First-principles data

Formula & Case & Theory & Remark & Result \\
\hline
4-atom Ni cluster on the Ir(111) surface & most stable of the structures adsorbed flat & r2SCAN+rVV10 & - & shortest Ni-Ni distance within the cluster 2.40 Å; shortest distance to a surface Ir atom 2.41 Å; net Bader charge on the cluster 0.85 e; net Hirshfeld spin moment on the cluster 3.3 μB; adhesion energy against the free cluster frozen in this shape (positive if bound) 10.55 eV \\
SiO₂(101)-supported Ni_5 (α-cristobalite phase, 2.4 –OSiMe3 and 2.4 –OH per nm² of surface) & energetically best mounded or standing shape & r2SCAN+rVV10 & may include a change of the surface itself; an atom lies within the surface & shortest Ni-Ni distance within the cluster 2.20 Å; shortest distance to a surface H atom 1.82 Å; net Bader charge on the cluster 0.20 e; net Hirshfeld spin moment on the cluster 4.0 μB; adhesion energy against the free cluster frozen in this shape (positive if bound) 2.54 eV \\